{"formula": "Nb4Mo3Mn", "sg": "P4/mmm, No. 123", "xc": "r2SCAN meta-GGA", "elastic tensor component C11 [GPa]": 335, "elastic tensor component C12 [GPa]": 109, "elastic tensor component C13 [GPa]": 113, "elastic tensor component C33 [GPa]": 333, "elastic tensor component C44 [GPa]": 47.4, "elastic tensor component C66 [GPa]": 53.4}
{"formula": "La8SiBi3Te4", "sg": "R-3m", "xc": "r2SCAN+rVV10", "elastic tensor component C11 [GPa]": 97.6, "elastic tensor component C12 [GPa]": 30.2, "elastic tensor component C13 [GPa]": 43.8, "elastic tensor component C33 [GPa]": 79.7, "elastic tensor component C44 [GPa]": 47.8, "elastic tensor component C14 [GPa]": -20.6}
{"formula": "MnCrO3", "sg": "P-1, No. 2", "xc": "r2SCAN+U", "elastic tensor component C11 [GPa]": 335, "elastic tensor component C12 [GPa]": 151, "elastic tensor component C13 [GPa]": 153, "elastic tensor component C22 [GPa]": 301, "elastic tensor component C23 [GPa]": 143, "elastic tensor component C33 [GPa]": 318}
{"formula": "BaSc4In5", "sg": "P4/mmm", "xc": "r2SCAN meta-GGA", "elastic tensor component C11 [GPa]": 61.9, "elastic tensor component C12 [GPa]": 56.1, "elastic tensor component C13 [GPa]": 48.7, "elastic tensor component C33 [GPa]": 84.3, "elastic tensor component C44 [GPa]": 48.9, "elastic tensor component C66 [GPa]": 51.2}
{"formula": "Mg3Zr2Ga3", "sg": "Pmmm, No. 47", "xc": "r2SCAN meta-GGA", "elastic tensor component C44 [GPa]": 67.1, "elastic tensor component C55 [GPa]": 70.3, "elastic tensor component C66 [GPa]": 69.3}
{"formula": "Zr6FeRu5", "sg": "Immm, No. 71", "xc": "r2SCAN meta-GGA", "elastic tensor component C11 [GPa]": 282, "elastic tensor component C12 [GPa]": 106, "elastic tensor component C13 [GPa]": 156, "elastic tensor component C22 [GPa]": 343, "elastic tensor component C23 [GPa]": 104, "elastic tensor component C33 [GPa]": 282}
{"formula": "Sr2PdSi2", "sg": "C2/m, No. 12", "xc": "r2SCAN meta-GGA", "elastic tensor component C11 [GPa]": 73.5, "elastic tensor component C12 [GPa]": 42.0, "elastic tensor component C13 [GPa]": 33.0, "elastic tensor component C22 [GPa]": 84.9, "elastic tensor component C23 [GPa]": 45.1, "elastic tensor component C33 [GPa]": 101}
{"formula": "SrCuAl2", "sg": "Cmcm, No. 63", "xc": "r2SCAN meta-GGA", "elastic tensor component C44 [GPa]": 28.7, "elastic tensor component C55 [GPa]": 62.7, "elastic tensor component C66 [GPa]": 28.6}
{"formula": "CaLaIr2Al", "sg": "Imm2, No. 44", "xc": "r2SCAN meta-GGA", "elastic tensor component C11 [GPa]": 180, "elastic tensor component C12 [GPa]": 87.9, "elastic tensor component C13 [GPa]": 70.8, "elastic tensor component C22 [GPa]": 190, "elastic tensor component C23 [GPa]": 52.0, "elastic tensor component C33 [GPa]": 139}
{"formula": "pseudo-hollandite RbCr5Se8", "xc": "r2SCAN meta-GGA", "elastic tensor component C46 [GPa]": 7.8}
{"formula": "Ca2Cu3Si", "sg": "P63/mmc, No. 194", "xc": "r2SCAN meta-GGA", "elastic tensor component C11 [GPa]": 134, "elastic tensor component C12 [GPa]": 51.7, "elastic tensor component C13 [GPa]": 38.4, "elastic tensor component C33 [GPa]": 168, "elastic tensor component C44 [GPa]": 37.8}
{"formula": "Sc8P3S4", "sg": "C2/m, No. 12", "xc": "r2SCAN meta-GGA", "elastic tensor component C46 [GPa]": 0.6}
{"formula": "rubidium uranate", "sg": "I4/mmm, No. 139", "xc": "r2SCAN meta-GGA", "elastic tensor component C11 [GPa]": 158, "elastic tensor component C12 [GPa]": 26.3, "elastic tensor component C13 [GPa]": 27.2, "elastic tensor component C33 [GPa]": 79.3, "elastic tensor component C44 [GPa]": 12.0, "elastic tensor component C66 [GPa]": 35.4}
{"formula": "La12Ni6Si", "sg": "Im-3", "xc": "r2SCAN meta-GGA", "elastic tensor component C11 [GPa]": 54.9, "elastic tensor component C12 [GPa]": 31.5, "elastic tensor component C44 [GPa]": 6.7}
{"formula": "Cu2Au2In", "sg": "C2/m, No. 12", "xc": "r2SCAN meta-GGA", "elastic tensor component C44 [GPa]": 36.9, "elastic tensor component C55 [GPa]": 25.2, "elastic tensor component C66 [GPa]": 44.8, "elastic tensor component C15 [GPa]": 12.3, "elastic tensor component C25 [GPa]": -1.5, "elastic tensor component C35 [GPa]": -15.9}
{"formula": "Sc6Sn2CO", "sg": "Fm-3m", "xc": "r2SCAN meta-GGA", "elastic tensor component C11 [GPa]": 200, "elastic tensor component C12 [GPa]": 59.2, "elastic tensor component C44 [GPa]": 76.0}